Computed values

Task: estimate the vdW-DF-cx result for Bi3MnPRu (Pm) (remark: not the ground state; doubtful: it includes the strain energy of another functional's geometry).
Answer: energy of mixing ΔE_mix (reference states: MnRuP4 and MnRuBi4, both in space group P2/m) 114.3 meV/atom